Simulation summary

When an O atom (bonded to 2 Ga and 1 Zn at 1.84 to 2.11 Å) in amorphous ternary oxide containing gallium and zinc in a mole ratio of 1 to 1 (defect-free, quenched sample 4) is calculated with LAK on r²SCAN geometries (remark: such values missed their lab check; a learned potential made the glass; the sign means little, as η is near 1), the quadrupole coupling C_Q of ¹⁷O is -3.99 MHz.

When the band of the Si-O stretch of O bonded to Si and Zn (mixed with the Zn-O stretch of O bonded to Si and Zn; one mode per cell) at the reacting site before the step Zn-O-H* + Hf(NMe2)4 → Zn-O-Hf(NMe2)3* + HNMe2 (earlier: ZnMe2 binds at O-H and loses Me as CH4, then H2O replaces the grafted group's Me with OH, releasing CH4) on α-cristobalite SiO2(101) with 4.9 single silanols per nm² (1.6 nm² cell) is calculated with GGA-PBEsol (remark: such values missed their lab check in r2SCAN+rVV10), the harmonic wavenumber is 1055 cm-1.

We ran PBE0-D3(BJ)/SMD//B3LYP-D4 on aqueous-phase scission of the silicon–nitrogen bond in Si(OH)3-N(CH3)SiH3 (a molecular model for SiCN) by the OH⁻ ion (3 further explicit waters, etchant at 1 mol/L, associative path) (remark: this method missed its lab check) and found that its Gibbs energy of the product complex relative to the separated reactants (25 °C) is -47.3 kJ/mol.

When Co replacing In in cubic diindium trioxide (on the In site with 6 O neighbours at a mean 2.18 Å, net spin 3 μB at charge +1 and 4 μB at charge 0, in a metastable form at charge +1) is calculated with DD-r²SCAN (remark: such barriers missed their lab check, and real ones can be far lower), the classical capture barrier from the configuration-coordinate curves (electron capture at charge +1) is 0.51 eV and the Marcus capture barrier (electron capture at charge +1) is 1.08 eV.

We ran rev-vdW-DF2 on adsorbed CCCHCHCC on Rh(100) and found that its shortest bond from adsorbate C to surface Rh is 2.00 Å, its longest C-C bond length within the adsorbate is 1.45 Å and its C-H bond length within the adsorbate is 1.10 Å.

We ran rev-vdW-DF2 on the reaction Al(EtCp)Cl2* → Al(EtCp)Cl* + Cl* on Al/Ru-terminated RuAl(110) (remark: this method puts whole depositions too far uphill; an adsorbate's ring lies on the surface, and has nearly left its metal) and found that its reaction energy (each species adsorbed separately) is 0.16 eV.

We ran PBE0-D3(BJ)//ωB97X-D3(BJ) on the gas-phase ligand-exchange reaction ZrF4 + SiH(CH3)3 → ZrHF3 + SiF(CH3)3 (remark: not checked against measurements) and found that its reaction enthalpy at 298 K is 69.0 kJ/mol.

When F diffusion along the Σ7 (321)[-111] symmetric tilt grain boundary in bcc W is calculated with RPBE (remark: the same calculation in r2SCAN missed its lab check), the migration barrier of the interstitial F (along [-111]) is 0.37 eV and the migration barrier of the interstitial F (along [1-45]) is 3.08 eV.